When TaTiC₂ (R-3m) is calculated with r²SCAN, the density is 9.83 g/cm³, the energy above competing phases is 10 meV/atom and the states at Fermi level is 0.28 per eV per atom.
We ran r2SCAN+rVV10 on the (110) SbAsO₃ surface (P2₁/c) (remark: perhaps lowered by a distortion) and found that its surface energy is 0.30 J/m².
When NiNb3F18 (P321) is calculated with r2SCAN+rVV10, the formation energy is -3.08 eV per atom.
When CuGa7Al7BiAs16 (C2) is calculated with HSE06, the volume is 23.3 Å³ per atom.
When V₂Mg₃O₅ (C2/m) is calculated with r2SCAN+U, the density is 4.39 g/cm³ and the energy above competing phases is 7 meV/atom.
When RuBa₂Ge₃ (P-62m) is calculated with r²SCAN, the volume is 28.7 Å³ per atom.
We ran r2SCAN+U on MnAl3Cr4O12 (P-1) and found that its net magnetic moment is 0.00 μB per atom.
When Ni₃Mn₂Si (P6₃/mmc) is calculated with r²SCAN, the shear modulus is 104 GPa and the Young's modulus is 258 GPa.
When SiOS₃ (P3₁) is calculated with r2SCAN+rVV10, the volume is 23.6 Å³ per atom.
We ran r²SCAN on CdLi₂GeO₄ (Pc) and found that its calculated band gap is 3.07 eV.
We ran r2SCAN+rVV10 on RbNbSe2 (P63/mmc) and found that its density is 5.88 g/cm³, its energy above competing phases is 63 meV/atom and its cohesive energy is 4.39 eV/atom.
We ran r2SCAN+rVV10 on NbCuRb₂Te₄ (Fddd) and found that its formation energy is -0.77 eV per atom.
We ran r2SCAN+D4 on the (010) HgLaSb surface (Cmcm) and found that its surface energy is 0.35 J/m².
We ran r2SCAN+U on MoLi₄O₅ (P-1) and found that its net magnetic moment is 0.00 μB per atom.
When the (111) SnZn₇Pt₄₈Ni₇Ca surface (F-43m) is calculated with r²SCAN (remark: on the Ni3Pt12Zn side of (111), O next to Ni, H to Pt), the barrier to splitting gaseous H2O in r2SCAN is 0.36 eV, the barrier to splitting adsorbed H2O in r2SCAN is 1.03 eV and the transition-state energy for splitting H2O in r2SCAN is 0.36 eV.
We ran the study of doping limits (r2SCAN, against HSE06's band edges) on CsIr(SO4)2 (R-3) and found that its n-type doping limit below the conduction-band bottom is 2.78 eV and its p-type doping limit above the valence-band top is -1.77 eV.
When RhRuFeGe (F-43m) is calculated with r²SCAN, the bulk modulus is 230 GPa.
When Li7GaNb2O10 (P-1) is calculated with HSE06, the calculated band gap is 5.35 eV.
We ran r²SCAN on the (001) Al₂Au₂Ru surface (I4/mmm) (slab: large) and found that its adsorption energy of F by r2SCAN is 0.47 eV.
When Na₂CsP₁₁ (P2₁) is calculated with r²SCAN, the energy above competing phases is 10 meV/atom.
When TaAl₂SbO₈ (Imm2) is calculated with r2SCAN+rVV10, the electrons' distance to the next band at their edge is 1.06 eV, the holes' least distance to the next band, among the states near their edge is 0.55 eV, the hole mass in the lightest direction is 1.41 mₑ, the hole mass in the heaviest direction is 2.16 mₑ, the distance from the holes' edge to the other spin's is 0.00 eV and the holes' distance to the next band at their edge is 0.61 eV.
We ran HSE06+D3 on SnZn₂SiAs₄ (I-42m) and found that its calculated band gap is 0.86 eV.
We ran r2SCAN+rVV10 on ZnMg₄O₅ (I4/m) and found that its density is 4.33 g/cm³, its energy above competing phases is 13 meV/atom and its cohesive energy is 5.06 eV/atom.
When Ga₅Bi₃O₁₂ (R3c) is calculated with HSE06, the calculated band gap is 4.17 eV.